Calculated properties

[ωB97X-D3(BJ)] the reactant complex of the gas-phase oxidative addition Ru(CO)3 + H2S → RuH(SH)(CO)3, singlet: sulfur–hydrogen distance for the bond that the reaction cleaves = 1.34 angstrom, S–H Mayer BO (bond cleaved in the reaction) = 0.95, r(Ru–S) for the bond made in the reaction = 2.41 angstrom, Ru–S Mayer BO (bond made in the reaction) = 0.50, r(Ru–H) for the bond made in the reaction = 3.05 angstrom, Ru–H Mayer BO (bond made in the reaction) = 0.00
[ωB97X-D3(BJ)] transition state of the gas-phase oxidative addition RhCp + H2S → RhHCp(SH), on the singlet surface (remark: spin-contaminated): distance between the S and H atoms of the bond being broken = 1.38 angstrom, Mayer bond index of the breaking S···H bond = 0.85, Rh-S distance (forming bond) = 2.39 angstrom, Mayer bond index for the forming Rh-S bond = 0.56, Rh-H distance (forming bond) = 2.13 angstrom, Mayer bond index for the forming Rh-H bond = 0.11